Simulation summary

At the r²SCAN ΔSCF on r²SCAN+rVV10 geometries level, a surface Ti atom (bonded to 4 O, and to O of the adsorbate; 1.5 Å below the adsorbate-free surface's top heavy atom) beside the adsorbed product of the step OH* + AcOH → OAc* + H2O on hydroxylated anatase TiO2 (001) facet with 4.7 singly coordinated OH groups per nm² (coverage 0.78 per nm²) (remark: the real surface's full reconstruction is left out; the product may have lower forms; less sure for a transition metal in a compound) shows a ΔBE(Ti 2p3/2) vs. the substrate peak of -0.18 eV, an initial-state term of ΔEB(Ti 2p3/2) relative to the substrate line of -0.38 eV and a ΔBE_final(Ti 2p3/2) vs. substrate peak of 0.20 eV.